Simulation summary

When the etch step F(g) → F (on the site's own Ge), with the surface's Ge-F parted, and Si-F formed (the first reaction of F• near the Ge-Si back bond of (*Si)GeF3; once the site has reacted with 2 F2) on Si0.5Ge0.5(100)-(2×1), with one F on each dimer atom (at a site where one Ge atom starts bonded to F at 1.70, F at 1.74, F at 1.75, Si at 2.38 Å, 1.22 nm² cell) is calculated with r2SCAN+rVV10 (remark: its electronic state is in doubt; one random arrangement of the alloy), the length of the newly formed Ge-F bond in the product is 1.70 Å.
When a bilayer of H-MoSeTe (Se-Mo-Te from the bottom) sliding from AbA BaB to AbA CbC stacking (sites lettered from the bottom, anions in capitals) is calculated with r2SCAN+rVV10, the lattice constant a (taken from the isolated layer and kept fixed) is 3.418 Å.